{"formula": "Al6RhCo", "sg": "P-6m2", "xc": "PBEsol", "density of electronic states g(E) within roughly 0.2 eV on either side of the Fermi level [states/eV per atom]": 0.200}
{"formula": "NaNbO2", "sg": "P63/mmc", "xc": "r²SCAN", "computed band gap E_g [eV]": 1.7}
{"formula": "dolomite-type BaB2TiO6", "sg": "R-3", "case": "+3% uniaxial strain along [0001]", "xc": "r2SCAN0", "computed band gap E_g [eV]": 5.5}
{"formula": "SnGe2S3", "sg": "P4/mmm", "xc": "PBEsol", "atomic volume [Å3/atom]": 21}
{"formula": "HfTa2MoC4", "sg": "R3m", "case": "+3% uniaxial strain along [1-100], other dimensions held", "xc": "MACE-MPA-0 (machine-learned potential)", "strain energy per atom [meV atom⁻¹]": 17.51, "uniaxial stress (tension positive) [GPa]": 16.00}
{"formula": "Ag3Ni2", "sg": "P-3m1", "xc": "PBEsol", "max. atomic spin moment m_s [μ_B]": 0.150}
{"formula": "YCoO3", "sg": "Pnma", "xc": "r²SCAN", "magnetic moment [μB per atom]": 0.0}
{"formula": "Au2PbSnS5", "sg": "P3m1", "xc": "rSCAN", "remark": "doubtful: it includes the strain energy of another functional's geometry", "formation enthalpy [eV/atom]": -0.1}
{"formula": "SnSi2O6", "sg": "C2", "case": "-1% uniaxial strain along [001]", "xc": "HSE06@PBE", "computed band gap E_g [eV]": 5.2}
{"formula": "Ge7Sn", "sg": "Cm", "xc": "PBEsol", "atomic volume [Å3/atom]": 24}
{"formula": "α-AlLiO2", "xc": "PBE", "electron effective mass [m_e]": 0.50}
{"formula": "W2Se3Te", "sg": "Pmc2_1", "xc": "PBE+D3(BJ)", "computed band gap E_g [eV]": 0.8}